{"formula": "β-Si3N4", "case": "pair made of a nitrogen monovacancy and silicon on the nitrogen site (V(N)–Si(N)), charge -3, spin 1/2, on the N site with 3 Si at a mean 1.74 Å and the N site with 3 Si at a mean 1.74 Å, about C1 symmetry, nucleus: Si with 3 Si at 2.18 to 2.20 Å, part of the defect, 3.39 Å from the atom with the most spin", "xc": "r2SCAN on HSE06 geometries", "Voronoi spin population of the atom [electrons]": 0.038}
{"formula": "diamond cubic Si", "sg": "Fd-3m", "case": "arsenic interstitial (As(i)), charge 0, spin 1/2, about Cs symmetry, nucleus: Si with 4 Si at 2.32 to 2.36 Å, 4.72 Å from the atom with the most spin, mean of 2 alike", "xc": "PBEsol on HSE06 geometries", "Voronoi spin population of the atom [electrons]": 0.032}